Calculated properties

Task: estimate the LC-ωPBE-D3(BJ)/SMD//B3LYP-D4 result for the aqueous reaction H2O + H16Ge10 (SMILES [GeH2]1[GeH]2[GeH2][GeH]3[GeH2][GeH]1[GeH2][GeH]([GeH2]2)[GeH2]3) → H18Ge10O (SMILES [OH][GeH]1[GeH2][GeH]2[GeH2][GeH]([GeH3])[GeH2][GeH]([GeH2]1)[GeH2]2) (undissociated species, c = 1 mol/L, pure H2O as implicit solvent only) (remark: checked against only a few measurements).
Answer: Gibbs energy of reaction at 25 °C 56.1 kJ/mol

Q: What does r²SCAN give for Cr at the Cu(111)/TaN(0001) coincidence interface with Ta-terminated WC-type TaN (Γ = 1/0.66 atoms/nm², 4:3 interface supercell, twisted by 30°, TaN lattice strained -0.6% and -0.6%) (remark: not checked against measurements; an idealized interface, with no sites tried inside the TaN; the host has moments that may be an artifact; the conductor would break within itself first)?
A: The free-surface segregation energy from a substitutional site in bulk Cu (negative if bound) (solute on the TaN fracture surface) is -0.44 eV.

Q: What does r²SCAN give for Cd on Ga's site next to S on N's site in wurtzite GaN in P63mc (in its lowest form at each charge) (remark: not checked against measurements)?
A: The lowest principal value of the elastic dipole (positive if it expands the crystal) (charge 0) is 21.9 eV, the middle principal value of the elastic dipole (positive if it expands the crystal) (charge 0) is 25.7 eV and the highest principal value of the elastic dipole (positive if it expands the crystal) (charge 0) is 25.9 eV.

Q: What does HSE give for substitutional Si on the C site near the SiO$_{2}$/4H-SiC(1$\bar{1}$00) interface (on the 4H-SiC side, 2.1 Å from interface 2, site with 4 Si nearest neighbors) (remark: one site in one model; includes a wider rearrangement of the stack; its rebonding leaves an atom further out short of a bond; not converged with the cell's size; its depth differs with its charge; this method missed its lab check; includes rebonding)?
A: The mass-weighted displacement ΔQ between the charge states (+4/+2) is 16.0 amu^½ Å.

Task: estimate the ωB97M-V//ωB97X-D3(BJ) result for the gas-phase dissociative ionization e⁻ + VCl3(NHtBu) → VCl3 + NHtBu⁺ (rearranged) + 2 e⁻ (remark: not checked against measurements).
Answer: thermochemical threshold energy at 0 K 7.67 eV

Q: What does PBE0-D3(BJ) on r2SCAN+rVV10 geometries give for the reaction Ga-O + H2O → Ga-OH + H-O of one molecule with one Ga-O bond in InGaZnO$_{4}$ glass (for cleavage of one typical Ga–O bond of length 1.84 Å, Ga center bound to 4 O, departing O bound to 2 Ga and 1 Zn, angles at O of 115° and 122° to the bond) (remark: barely checked against measurements; a learned potential made the glass; other bonds change too; probably about 0.2 eV too low, to judge by coupled cluster on molecules; the search is unsure in glasses with a metal; the attacked bond doesn't fully break; a higher saddle may lie on the way)?
A: The transition-state energy (relative to the free gas and the empty glass) is 1.66 eV.

Task: estimate the r²SCAN result for layered hexagonal (held flat) GaN with Li on 4.17% of the cation sites and Si on 8.33% of the cation sites (stress-free, one quasi-random Ga42Si4Li2N48 cell) (remark: not checked against measurements).
Answer: energy relative to the wurtzite phase 474.3 meV per formula unit

Task: estimate the LAK with a full core hole on r2SCAN geometries result for an O atom (of a hydroxyl; neighbours Zn at 1.94 Å (which has 4 O), Zn at 2.01 Å (4 O), Zn at 2.10 Å (4 O); H at 0.994 Å; 0.99 Å from the defect) at interstitial H (charge +1; as a hydroxyl; nearest metals Zn at 2.5 Å, Ga at 2.5 Å, Zn at 2.5 Å, Zn at 2.6 Å and Zn at 2.7 Å) in amorphous Ga-Zn-O with Ga:Zn = 1:5 (remark: such values missed their lab check; a learned potential made the glass).
Answer: shift of the onset of the O K-edge absorption (relative to the same atom without the defect) 1.98 eV and shift of the centroid of the O K-edge absorption (relative to the same atom without the defect) 1.11 eV

Q: What does r2SCAN+rVV10 give for the reaction O-SiMe(OMe)2* + O3 → O-Si(OMe)2(OOOMe)* (oxidant's insertion; following O-H* + SiMe(OMe)3 → O-SiMe(OMe)2* + MeOH; the grafted Si is bonded to one O of the surface) on OH-terminated α-cristobalite SiO$_{2}$(101), 4.9 single SiOH/nm² (slab model with a 1.63 nm² lateral cell) (remark: other bonds change too)?
A: The zero-point correction to the activation barrier (from the adsorbed state) is -0.02 eV, the zero-point correction to the transition-state energy (relative to the separated reactants) is 0.01 eV and the zero-point correction to the reaction energy (from the separated reactants to the product) is 0.16 eV.

Q: What does r²SCAN give for an O atom (bonded to 3 In and 1 Zn; 1.77 Å from the defect) at interstitial H (charge +1; as a hydroxyl; nearest metals Zn at 2.5 Å, Zn at 2.5 Å, Zn at 2.6 Å, In at 2.7 Å and In at 3.2 Å) in amorphous In-Ga-Zn-O (In:Ga:Zn = 2:1:3) (remark: not checked against measurements; a learned potential made the glass; includes a lasting rearrangement of the glass; without the cell's charged background, about 0.2 eV higher per unit of positive charge; with the core hole its sign may differ)?
A: The initial-state O 1s binding-energy shift (relative to its element's mean in the defect-free film) is -0.07 eV and the initial-state O 1s binding-energy shift (relative to the same atom without the defect) is 0.09 eV.

Q: What does r2SCAN+rVV10 on rev-vdW-DF2 geometries give for an ordered monolayer of the carboxylic acid C19H38O2 (R-COOH → RCOO* + ½ H2, R = octadecyl) on adsorbate-free TiN(100) (molecules packed at 3.2 per nm², 2 to a cell) (remark: not checked against measurements)?
A: The reaction energy per molecule (from the uncoated surface and the gas, negative if favourable) is -3.87 eV and the work function of the uncoated surface is 2.79 eV.

Q: What does HSE give for Mg on Si's site next to Si on C's site in 4H-SiC in P63mc (on the quasi-cubic site of C and the quasi-cubic site of Si, net spin 1 μB at charge +3 and 2 μB at charge +2) (remark: it has rearranged away from the named sites; one charge is never the lowest (negative U))?
A: The mass-weighted displacement ΔQ between the charge states (+3/+2) is 4.46 amu^½ Å and the largest displacement of an atom between the charge states (+3/+2) is 0.78 Å.

Q: What does HSE06-D3(BJ)//r2SCAN+rVV10 give for the reaction Cu* + en(g) → Cu(en)* (en = ethylenediamine) at a top Cu atom (originally bonded to 3 Cl) on CuCl (110) (periodic surface cell, 1.60 nm² in area) (remark: not checked against measurements; the whole slab distorted, so it may not be the real surface)?
A: The reaction energy of the ligand's uptake is -0.78 eV.

Q: What does optB86b-vdW on r2SCAN geometries give for Au at an interstitial site (Au$_\text{i}$) in Ta$_{2}$AlC in No. 194 (remark: not checked against measurements)?
A: The solution energy (against bulk Au) is 1.27 eV.

Q: What does rev-vdW-DF2 give for Mo(CH3C(CH2)(CH3)N)((CH3)3CN) adsorbed on Si-terminated Mo5Si3(110) (remark: this method missed its lab check)?
A: The formation energy (against Mo(s), CH4(g), NH3(g) and H2(g)) is 4.22 eV.

Q: What does RPBE//rev-vdW-DF2 give for the reaction Ni(Me-amd)2* → Ni(CH3NC(CH3)NCH2)(Me-amd)* + H* on Al/Ni-terminated NiAl(110) precovered with 7.3 CH3 per nm² (1.64 nm² cell, Me-amd: N,N'-dimethylacetamidinate) (remark: the barrier may be far too high, as the path may not begin at the reactant's lowest pose; the surface itself rearranges; the layer rearranges into a higher form than its reference, and a lower one may exist)?
A: The energy of the transition state relative to the gas-phase reactant is 4.45 eV.

Task: estimate the HSE result for N_O near the a-HfO$_{2}$/a-InGa$_{3}$Zn$_{2}$O$_{8}$ interface (z = 1.9 Å into a-HfO$_{2}$ (z = 0 at interface 1), bonding neighbors: 3 Hf, 1 Zn) (remark: one site in one model; one charge is only metastable; includes a wider rearrangement of the stack; this method missed its lab check).
Answer: transition level above valence band of amorphous InGa3Zn2O8 (+1/0) 3.21 eV, transition level below conduction band of amorphous InGa3Zn2O8 (+1/0) -0.35 eV, transition level above valence band of amorphous HfO2 (+1/0) 2.66 eV and transition level below conduction band of amorphous HfO2 (+1/0) 2.89 eV

Task: estimate the HSE result for a complex of substitutional Ga and substitutional P (Ga$_\text{Ge}$–P$_\text{Ge}$) in diamond-cubic germanium (global-minimum configuration found for each charge state).
Answer: relaxation volume (charge 0) -4.3 Å³, slope of the formation energy with tensile biaxial strain in the (001) plane (charge 0) 25 meV/% and slope of the formation energy with tensile strain under uniaxial stress along [110] (charge 0) 12 meV/%

Q: What does r²SCAN give for wurtzite ZnS doped with 33.3% Ca on the cation sites (fully relaxed, one Zn$_{32}$Ca$_{16}$S$_{48}$ SQS, uniform switching through the layered hexagonal (P6_3/mmc) structure) (remark: not checked against measurements)?
A: The switching barrier is 154.2 meV per formula unit, the energy of the reversed state relative to the start, with the dopants left in place is 2.0 meV per formula unit and the spontaneous polarization (half the charge switched along c) is 49.3 μC/cm².

Q: What does GGA-PBEsol give for the band of the O-H stretch of weakly hydrogen-bonded OH bonded to Al (one mode per cell) at the reacting site after the step O-H* + HfCl4 → O-HfCl3* + HCl on AlN(10$\bar{1}$0) with OH and H coadsorbed one per site on all first-layer Al and N atoms respectively (computational cell 0.9 nm² in area) (remark: the product may have lower forms)?
A: The mean length of the stretching bonds is 0.973 Å.

Task: estimate the DD-r2SCAN result for vanadium (V, which isn't a vacancy) on Y's site in cubic Y2O3 in Ia-3 (on the Y site with 6 O neighbours at a mean 2.28 Å, net spin 1 μB at charge +3 and 0 μB at charge +2) (remark: the host also self-traps holes; such values missed their lab check).
Answer: vertical photoionization energy (hole release from charge +3) 2.47 eV

Q: What does rev-vdW-DF2 give for an ordered monolayer of the thiol C10H5F17S (R-SH → RS* + ½ H2, R = 1H,1H,2H,2H-perfluorodecyl) on uncoated θ-TaN(0001) whose outermost layer is Ta (molecules packed at 3.84 per nm², 2 to a cell) (remark: not checked against measurements)?
A: The work function of the uncoated surface is 5.29 eV.

Q: What does r²SCAN give for interstitial H near the SiO$_{2}$/Si$_{0.75}$Ge$_{0.25}$(110) interface, with the Si$_{0.75}$Ge$_{0.25}$ strained to Si (host a-SiO$_{2}$, depth from interface 1: 0.4 Å, bonded neighbors: 1 Si at q = +1, 1 Si at q = -1) (remark: one site in one model; one charge is only metastable; the same calculation in HSE06 missed its lab check)?
A: The transition level above valence band of Si0.75Ge0.25 (+1/0) is 0.72 eV.

Q: What does RPBE//rev-vdW-DF2 give for surface decomposition of CH$_{3}$CHCH$_{2}$* to CH$_{3}$CHCH* + H* on the Al termination of Ni$_{2}$Al$_{3}$(10$\bar{1}$1) (remark: not checked against measurements)?
A: The reaction energy (each species adsorbed separately) is 0.58 eV.

Task: estimate the r2SCAN on HSE06 geometries result for vanadium replacing Hf in baddeleyite-type hafnia (charge -1, spin 1, about C1 symmetry, nucleus: Hf with 7 O at 2.07 to 2.26 Å, 3.39 Å from the atom with the most spin, mean of 2 alike).
Answer: net spin on the atom (in its Voronoi cell) 0.002 electrons

Q: What does RPBE+D4 give for C migration in bulk Mo (remark: the same calculation in r2SCAN missed its lab check)?
A: The activation energy including any defect formation is 1.30 eV.

Q: What does r2SCAN with a full core hole give for an O atom (neighbours Ga at 1.86 Å (which has 4 O), In at 2.05 Å (5 O), Ga at 2.23 Å (5 O)) in amorphous In-Ga-Zn-O (In:Ga:Zn = 2:3:1) (melt-quench model no. 6, without defects, 1 eV smearing, energy calibration from the experimental ZnO peak position) (remark: such values missed their lab check; a learned potential made the glass)?
A: The onset of the O K-edge absorption (where the cross-section reaches 0.25 Mb) is 531.72 eV, the centroid of the O K-edge absorption (over 528 to 548 eV) is 538.20 eV, the peak energy of the O K-edge absorption (1st of 3 peaks) is 533.9 eV, the peak energy of the O K-edge absorption (2nd of 3 peaks) is 536.3 eV and the peak energy of the O K-edge absorption (3rd of 3 peaks) is 545.1 eV.

Q: What does rev-vdW-DF2 give for the band of the O-H stretch of hydrogen-bonded OH bonded to two Zr (3 modes per cell) at the reacting site before the step O-H* + SiMe3(NMe2) → O-SiMe3* + HNMe2 on hydroxylated m-ZrO$_{2}$(001) surface at a bridging OH coverage of 7.5 nm⁻² (computational cell 1.1 nm² in area) (remark: not checked against measurements)?
A: The infrared intensity (per cell, field normal to the surface) is 11 km/mol.

Task: estimate the r²SCAN result for Ge on Si's site next to Zn on Si's site in diamond cubic Si in Fd-3m (net spin 1 μB at charge -1 and 0 μB at charge -2) (remark: such values missed their lab check).
Answer: relaxation energy (charge -1, from the geometry of charge -2) 0.05 eV, Huang Rhys factor (charge -1, from the geometry of charge -2) 2.5, effective phonon energy (charge -1, along the -1/-2 configuration coordinate) 20 meV, relaxation energy (charge -2, from the geometry of charge -1) 0.08 eV, Huang Rhys factor (charge -2, from the geometry of charge -1) 3.3 and effective phonon energy (charge -2, along the -1/-2 configuration coordinate) 24 meV

Q: What does LDA give for yttrium- and cerium-doped Pca2_1 HfO$_{2}$ with the two dopants on 6.25% and 3.12% of the cation sites respectively and 1.56% of the O sites vacant for charge compensation (mechanically free, single Hf$_{29}$Y$_{2}$CeO$_{63}$ SQS, monodomain, long axis as 1, polarization as 3, sign of P taken from the fluorite reference) (remark: not checked against measurements)?
A: The elastic constant C44 is 87 GPa, the elastic constant C55 is 88 GPa and the elastic constant C66 is 121 GPa.

Task: estimate the DD-PBE0 on HSE06 geometries result for S replacing O (S$_\text{O}$) in HZO (HfZrO$_{4}$) in No. 7 (polar orthorhombic phase, Hf and Zr in alternate (001) planes, charge -1, spin 1/2, on the O site with 1 Hf and 2 Zr at a mean 2.11 Å, about C1 symmetry, nucleus: Zr with 7 O at 2.09 to 2.22 Å, 3.19 Å from the atom with the most spin) (remark: not checked against measurements).
Answer: quadrupole coupling eQVzz/h of ⁹¹Zr 12.1 MHz

Q: What does HSE give for the Ge-Ge + 2H complex at a regular bond near the nitrided GeO$_{2}$/Ge(001) interface (1.1 Å deep in Ge, measured from interface 2) (remark: one site in one model; its rebonding leaves an atom further out short of a bond; not checked against measurements)?
A: The binding energy (positive if bound) relative to 2 free H atoms (charge +1 before and after) is 4.94 eV.